Computed values

When an In atom (bonded to 4 O at 2.05 to 2.09 Å) in a-InGaZnO₄ obtained at a quenching rate of 270 K ps⁻¹ (defect-free, melt-quenched sample 2) is calculated with HSE06 on r2SCAN geometries (remark: such values missed their lab check, which had only other elements; a learned potential made the glass), the ¹¹⁵In C_Q is 283 MHz.
We ran r2SCAN+rVV10 on a single ruthenium adatom on Cu(111) whose surface layer is a quarter Ge (remark: functionals disagree on its spin; the added element's arrangement is assumed) and found that its d_min(adatom–Cu) at the saddle point of the lowest-energy hopping path is 2.38 angstrom, its vertical distance above the clean surface's outermost atom at the saddle of the minimum-barrier hop is 1.68 angstrom, its net atomic charge from Bader analysis at the saddle of the easiest hop is 0.13 e and its adatom spin moment magnitude (Hirshfeld) at the lowest-barrier hopping saddle point is 2.51 μ_B.
When an In atom (bonded to 4 O; to 5 O without the defect; 3.44 Å from the defect) at interstitial H (charge +1; as a hydroxyl; nearest metals Zn at 2.2 Å, Ga at 2.5 Å, Ga at 2.8 Å, Zn at 2.8 Å and In at 3.0 Å) in amorphous indium gallium zinc oxide with an atomic ratio of In:Ga:Zn = 3:1:2 is calculated with r2SCAN meta-GGA (remark: such values missed their lab check, which had only other elements; a learned potential made the glass), the ¹¹⁵In C_Q is 106 MHz and the electric field gradient asymmetry parameter is 0.10.
We ran r2SCAN+rVV10 on a (111) slab in vacuum with 5 cation layers cut from bulk rhombohedral HfO₂ (space group R3) (indexed on a 5.1 × 5.1 × 5.1 Å cell, with 4 H2O taken up on each face per 44 Å² cell, faces named by its polarization as cut) (remark: this method missed its lab check; the film left that phase as it relaxed, and what it became depends on the search; rough, as the bare film leaves this phase) and found that its E_ads per H₂O on the clean slab (negative if exothermic) is -1.251 eV.
When dissociative electron capture by gaseous YCl₂Br to give YCl₂ + Br⁻ is calculated with PBE0-D3(BJ)//ωB97X-D3(BJ) (remark: not checked against measurements), the thermochemical reaction threshold ΔE(0 K) is 1.34 eV.
We ran PBE0-D3(BJ) on the gas-phase reaction Hf(SiH3)(NMe2)3 → Hf(NMe2)3 + SiH3 (remark: not checked against measurements) and found that its bond dissociation enthalpy at 298 K is 293.8 kJ/mol and its ΔrS(298 K, 1 bar) is 164 J/(mol K).
We ran optB88-vdW//rev-vdW-DF2 on MoI₂* on tetragonal MoSi₂(110) (Mo/Si termination) (remark: the same calculation in rev-vdW-DF2 missed its lab check) and found that its formation energy, ΔE_form, using solid Mo, HI gas and H₂ gas as references is -3.02 eV.
We ran rev-vdW-DF2 on r2SCAN+rVV10 geometries on individual Mg atom on free-standing graphene with a pore-6 defect (six atoms of one ring removed), its 6 edge atoms each decorated with a single F (remark: the same calculation in r2SCAN+rVV10 missed its lab check) and found that its energy at the penetration transition state, referenced to the free atom is 0.30 eV and its transition-state energy for passing through the sheet, relative to an adatom on the pristine sheet is 0.46 eV.
When SiHF₃* → SiHF₂* + F* on the Si-terminated C54-TiSi₂(111) surface is calculated with harmonic transition-state theory on RPBE//rev-vdW-DF2 (remark: a lower path, on which other bonds change too, may exist), the log10 of the site-normalized backward rate constant in s⁻¹ at unit coverages, 300 °C is 2.1 and the reactive sticking coefficient at 300 °C (log10) is -16.6.
We ran r2SCAN+rVV10 on the point defect B_{Sb} in rhombohedral antimony tritelluride (space group R3̄m, #166) and found that its nearest-neighbour B–Te distance, charge state 0 is 2.18 angstrom and its off-center displacement of B (charge state 0) is 1.28 angstrom.
We ran RPBE//rev-vdW-DF2 on CoCp adsorbed on Co/Si-terminated CoSi(100) precovered with 13.7 Si per nm² (simulation cell of 1.17 nm² in the surface plane) (remark: the same calculation in rev-vdW-DF2 missed its lab check on clean surfaces) and found that its formation energy, ΔE_form, using solid Co, CH₄ gas and H₂ gas as references is 5.62 eV and its weakening of adsorption relative to the clean surface (positive if weaker) is -0.10 eV.
We ran ωB97M-V//ωB97X-D3(BJ) on the gas-phase dissociation Fe(CO)2(NO)⁺ → Fe(CO)(NO) + CO⁺ (remark: not checked against measurements; spin-contaminated) and found that its 0 K dissociation energy is 8.22 eV.